Calculated properties

1. surface-fluorinated (-111)-oriented monoclinic HfO2 (fluorine areal density 18.3 nm⁻²), F atom (bonded to Xe) of intact adsorbed XeF2, surface concentration Γ = 0.76 nm⁻²: r2SCAN+rVV10 (remark: the surface is metastable, as it has a lower form; a bond of the surface opens) length of the F–Xe bond 1.93 angstrom, height above the topmost non-hydrogen atom of the adsorbate-free surface 2.9 angstrom